{"formula": "aqueous [TeO2(C2H3O2)(OH)3]²⁻", "case": "octahedral, singlet, ligand bound by 1 carboxyl O; ligand, in any protonation state: acetate", "xc": "ωB97M-V/SMD//B3LYP-D4 with no outer waters", "WBI of the Te–O bond to the ligand's carboxyl group": 0.24, "Te–O(oxo) Wiberg bond order": 0.90, "lowest Wiberg index between tellurium and a hydroxo ligand": 0.52, "maximum tellurium–hydroxide bond order (Wiberg)": 0.58}